Calculated properties

| Compound | Symmetry | System | lab value | Functional | Remark | Result |
|---|---|---|---|---|---|---|
| BaSrMg2In6 | No. 21 | -1.5% equibiaxial strain in (001) | - | r2SCAN+SOC | - | density of states within about 0.2 eV of the Fermi energy 0.284 states/eV per atom |
| NbPbAs | No. 129 | - | - | LDA (VWN) | - | density of states within about 0.2 eV of the Fermi energy 0.524 states/eV per atom |
| Ag4InSn2Sb | I4/mmm | - | - | DFT (PBEsol) | - | density of states within about 0.2 eV of the Fermi energy 0.461 states/eV per atom |
| RuCo2NiAl4 | No. 123 | -2.4% equibiaxial strain in (100) | - | HSE03 | - | density of states within about 0.2 eV of the Fermi energy 0.242 states/eV per atom; near-E_F spin polarization 6.35 %; largest on-site spin moment 1.214 μ_B |
| CaTcF6 | No. 149 | - | - | WC | doubtful: the average over energy may be far from the value at the Fermi level itself, and can even change the other way | density of states within about 0.2 eV of the Fermi energy 2.011 states/eV per atom |
| Ru2Mo2Si3Ge | P4mm | on the lattice of Co2Mo2Si3Ge | - | r2SCAN meta-GGA | doubtful | density of states within about 0.2 eV of the Fermi energy 0.561 states/eV per atom |
| Pt2Pb3Se3Te2 | R-3m | - | - | r2SCAN meta-GGA | - | density of states within about 0.2 eV of the Fermi energy 0.416 states/eV per atom |
| Ti3Ru2Cu | P-3m1 | - | - | r2SCAN meta-GGA | - | density of states within about 0.2 eV of the Fermi energy 0.541 states/eV per atom |
| niobium dioxide | No. 225 | - | - | r2SCAN+SOC | - | density of states within about 0.2 eV of the Fermi energy 1.188 states/eV per atom; Fermi velocity averaged over the Fermi surface 1.769 10⁵ m/s; relative energy vs. the I41/a polymorph 251.6 meV/atom |
| PdCo2Pt5Ni2 | No. 10 | - | - | LDA+SOC | - | density of states within about 0.2 eV of the Fermi energy 1.347 states/eV per atom; largest on-site spin moment 1.788 μ_B; highest atom-resolved orbital moment m_L in absolute value 0.088 μ_B |
| Hf5Pd | No. 65 | uniaxial [100] strain of +1%, laterally clamped | - | r2SCAN meta-GGA | - | density of states within about 0.2 eV of the Fermi energy 1.133 states/eV per atom; strain energy 1.296 meV/atom; σ_uniaxial (tensile > 0) 1.964 GPa |
| NdAuIn3 | No. 107 | lattice fixed to that of NdCuIn3 | - | PBEsol+U | - | density of states within about 0.2 eV of the Fermi energy 0.300 states/eV per atom; near-E_F spin polarization 2.53 %; largest on-site spin moment 3.080 μ_B |
| MnRuRhGe | No. 216 | -3% equibiaxial strain in (001) | - | DFT (PBEsol) | - | density of states within about 0.2 eV of the Fermi energy 0.618 states/eV per atom; Fermi velocity averaged over the Fermi surface 2.318 10⁵ m/s; near-E_F spin polarization 81.44 %; largest on-site spin moment 3.272 μ_B; magnetocrystalline anisotropy energy (positive for an easy axis) 0.062 meV/atom; magneto-crystalline anisotropy energy (MAE) per volume (positive values favour an easy axis) 0.761 MJ/m³ |
| CoPd4Zn | P4/mmm | at 3 GPa | - | PBEsol+SOC | - | density of states within about 0.2 eV of the Fermi energy 0.776 states/eV per atom; largest on-site spin moment 2.012 μ_B; highest atom-resolved orbital moment m_L in absolute value 0.101 μ_B |
| rock-salt SnP | Fm-3m | - | - | DFT (PBEsol) | - | density of states within about 0.2 eV of the Fermi energy 0.319 states/eV per atom; Fermi velocity averaged over the Fermi surface 13.96 10⁵ m/s |
| fcc iron | - | uniaxial [110] strain of -1.5%, laterally clamped | unstrained Fe (fcc, Fm-3m): ordered moment 0.7 μB (for Fe, metastable fcc phase) | r2SCAN+SOC | - | density of states within about 0.2 eV of the Fermi energy 0.826 states/eV per atom; largest on-site spin moment 2.846 μ_B; highest atom-resolved orbital moment m_L in absolute value 0.045 μ_B |